First-principles data

Within PET-OMat-S (machine-learned potential), the (010) surface of KBr2 [C2/m] (4.9 Å film) is found to have a specific surface energy of 0.08 J/m².
orthorhombic Hf₂TaGe₆ (001) [No. 21] (film thickness 20.7 Å) was studied in r2SCAN+SOC, where its N(E) within ~0.2 eV of E_F equals 0.369 states/eV per atom.
Within MACE-MPA-0 (machine-learned potential), monoclinic Cu₅PdIn₂SnSb [No. 6] is found to have a bulk modulus of 76 GPa.
Within r²SCAN, orthorhombic BaIr₂Sn₂ (010) [No. 70] (film thickness 5.8 Å) is found to have a N(E) within ~0.2 eV of E_F of 0.616 states/eV per atom.
triclinic Mg₃Zr₂TaZn₃Sn₃ [No. 2] was studied in r²SCAN, where its volume per atom equals 19.0 Å³/atom.
Within r²SCAN, trigonal Cr₂Al (10-10) [No. 164] (film thickness 7.0 Å) (remark: doubtful) is found to have an avg. NN distance r_NN of 2.243 Å and a minimum interatomic distance of 2.118 Å.
Within B1WC, a P atom occupying a S lattice site (P(S)) (site 1 of 2) in triclinic Ga₈TeSe₅S₂ [No. 1] (site fraction 1/4) (remark: doubtful) is found to have a net spin magnetic moment per cell of 0.500 μB and a highest spin moment of any atom of 0.102 μB.
Within LDA, a neutral As antisite on the Al site (As(Al)) in trigonal ordered In₀.₇₅Al₀.₂₅As [No. 156] (32-atom supercell) is found to have a theoretical ε(lowest unoccupied) − ε(highest occupied) of 0.000 eV.
Within r²SCAN, trigonal LaNiO₆At [No. 149] is found to have a unit cell dimension a of 5.298 Å and a lattice constant c of 5.190 Å.
Within r²SCAN, a N atom occupying an O lattice site (N(O)) in monoclinic Rb₂In₂As₂O [No. 12] (site fraction 1/4) is found to have a net spin magnetic moment per cell of 1 μB and a highest spin moment of any atom of 0.544 μB.
Within PBEsol, a Hf atom occupying a Pt lattice site (Hf(Pt)) in Cr3Si-type Nb₃Pt (site fraction 1/8) is found to have a N(E) within ~0.4 eV of E_F of 1.016 states/eV per atom.
Within SevenNet-0 (machine-learned potential), a neutral Sb-on-As antisite (site 5 of 5) in In6Ga2As5Sb3 [Cm] (32-atom cell, from the pure elements) is found to have a ΔE_f of 0.33 eV.